Calculated properties

1. ordered Cs₀.₅Rb₀.₂₅K₀.₂₅H (Cmmm): r2SCAN highest zone-centre vibration of the computed cell 790.0 cm⁻¹, energy of mixing from Rb3KH4 and Cs3KH4 in the Cmmm structure 13.90 meV/atom
2. Zn₂SrCl₆ (C2/m): PBEsol highest zone-centre vibration of the computed cell 355.6 cm⁻¹
3. α-tungstia (P4/ncc), biaxially strained by +1% in the (001) plane: MACE-MPA-0 (machine-learned potential) (remark: doubtful) highest zone-centre vibration of the computed cell 1027 cm⁻¹, energy relative to the unstrained cell 1.968 meV/atom, mean in-plane stress, positive in tension 3.051 GPa
4. BiAsS₃ (Pmn2₁): r²SCAN+D3(BJ) highest zone-centre vibration of the computed cell 371.1 cm⁻¹
5. VTiZr₂As₂ (Immm): PET-MAD-S 1.6 (machine-learned potential) highest zone-centre vibration of the computed cell 308.0 cm⁻¹, energy of mixing from ZrTiAs and ZrVAs in the I4/mmm structure -15.81 meV/atom
6. magnesium metastannate (MgSnO₃) (Amm2): rigid-ion Morse (force field) (remark: doubtful: it relaxed to a cell whose proportions differ from the given one's by over 8%) highest zone-centre vibration of the computed cell 866.1 cm⁻¹
7. ordered Ba₀.₅Sr₀.₅CaSb (I4mm): r2SCAN highest zone-centre vibration of the computed cell 222.7 cm⁻¹, energy of mixing from SrCaSb and BaCaSb in the I4/mmm structure 6.255 meV/atom
8. ZnRh₃Ca₂ (R3̄m): PET-OMat-S (machine-learned potential) highest zone-centre vibration of the computed cell 248.2 cm⁻¹